compound & system & functional & remark & lower bound on log₁₀(r_Cu(111)/r_Si$_{3}$N$_{4}$) for hydroxylated Si$_{3}$N$_{4}$ at 150 °C & lower bound on log₁₀(r_Cu(111)/r_Si$_{3}$N$_{4}$) for hydroxylated Si$_{3}$N$_{4}$ at 250 °C & lower bound on log₁₀(r_Cu(111)/r_Si$_{3}$N$_{4}$) for hydroxylated Si$_{3}$N$_{4}$ at 350 °C & upper-bound log₁₀ uptake-rate ratio, Cu(111)/hydroxylated Si$_{3}$N$_{4}$, at 150 °C & upper-bound log₁₀ uptake-rate ratio, Cu(111)/hydroxylated Si$_{3}$N$_{4}$, at 250 °C & upper-bound log₁₀ uptake-rate ratio, Cu(111)/hydroxylated Si$_{3}$N$_{4}$, at 350 °C \\
\hline
bare Cu(111) versus β-Si3N4(0001) with 6.0 OH and 6.0 NH per nm² & initial uptake of HfCl4 with no inhibitor, precursor at 10 Pa & transition-state theory on r2SCAN+rVV10 (no better than guessing on published processes) & this method missed its lab check on sticking probabilities; first steps on ideal surfaces, not a film's selectivity; the limits are for a further step that takes 1 s or no time; the slab has a lower form; this approach missed its lab check on selectivity; uptake on hydroxylated Si3N4 may be too low & -3.0 & -5.5 & -0.9 & 6.8 & 6.5 & 6.2 \\